DFT results

According to PBEsol, Hf2Ti3VN6 in P-3m1 has a ΔHf of -1.74 eV per atom.

According to MS1, tetragonal NbIr4 in I4/m has a ΔHf of -0.36 eV per atom.

At the r2SCAN+rVV10 level, orthorhombic W2CoPt in Pmm2 shows a ΔHf of 0.01 eV per atom.

According to WC, orthorhombic Cs2AuI in Cmcm (remark: doubtful: it includes the strain energy of another functional's geometry) has a ΔHf of -0.92 eV per atom.

According to HSE06+D3(BJ), hexagonal VHfS4 in P-6m2 has a ΔHf of -1.30 eV per atom.

According to rVV10, MgZnPb2Br8 in C2/m has a ΔHf of -1.27 eV per atom.

According to PBEsol, tetragonal ZrCoAl5 in P4/mmm has a ΔHf of -0.51 eV per atom.

According to PBEsol, cubic Cs2SrMgBr6 in Fm-3m has a ΔHf of -1.96 eV per atom.